Task: estimate the DD-PBE0 on HSE06 geometries result for gold at the silicon position in 3C-silicon carbide (space group F-43m) (3C polytype, charge -2, spin 1/2, about Cs symmetry, nucleus: Si with 4 C at 1.82 to 1.90 Å, 1.82 Å from the atom with the most spin) (remark: the isotropic part lacks core polarization).
Answer: ²⁹Si Fermi contact term 13.1 MHz and anisotropic HF interaction constant b for ²⁹Si (defined by A∥ = a + 2b) 0.16 MHz

Task: estimate the r²SCAN on HSE06 geometries result for Au on Si's site next to interstitial Mn in diamond cubic Si (space group Fd-3m) (charge 0, spin 2, about Cs symmetry, nucleus: Si with 3 Si at 2.33 to 2.38 Å, 1 Au at 2.47 Å and 1 Mn at 2.73 Å, 2.73 Å from the atom with the most spin, mean of 2 alike) (remark: sensitive to the k-mesh; the isotropic part lacks core polarization).
Answer: ²⁹Si Fermi contact term 16.8 MHz and anisotropic HF interaction constant b for ²⁹Si (defined by A∥ = a + 2b) 4.03 MHz